- LaCoIrAsP in C222, No. 21: PBEsol lowest ω_opt(Γ) (< 0 if imaginary) 32.77 1/cm
- V8Mo in I4/mmm, No. 139: MACE-MPA-0 (machine-learned potential) lowest ω_opt(Γ) (< 0 if imaginary) 145.6 1/cm
- TiIr4Ge3 in I4/mmm, No. 139: PBEsol lowest ω_opt(Γ) (< 0 if imaginary) -90.52 1/cm
- Ti3NbC2N2 in R3m, No. 160: PET-OMat-S (machine-learned potential) lowest ω_opt(Γ) (< 0 if imaginary) 115.0 1/cm
- Sr4MgTe5 in I4/mmm, No. 139: MACE-MPA-0 (machine-learned potential) lowest ω_opt(Γ) (< 0 if imaginary) -118.4 1/cm
- Ca2CN2H2 in P-3m1, No. 164: rev-vdW-DF2 lowest ω_opt(Γ) (< 0 if imaginary) 93.56 1/cm
- Pd7Cd in Fm-3m, No. 225: PET-MAD-S 1.6 (machine-learned potential) lowest ω_opt(Γ) (< 0 if imaginary) 97.26 1/cm
- Zr2PtNiSi2 in R3m, No. 160: PBEsol lowest ω_opt(Γ) (< 0 if imaginary) 108.3 1/cm